First-principles data

Task: estimate the rigid-ion Morse (force field) result for MgZnSn2O6 (R3).
Answer: average volume per atom 11.3 Å^3/atom

Task: estimate the PET-OMAD-S (machine-learned potential) result for InAlGaN3 (Cm).
Answer: average volume per atom 12.3 Å^3/atom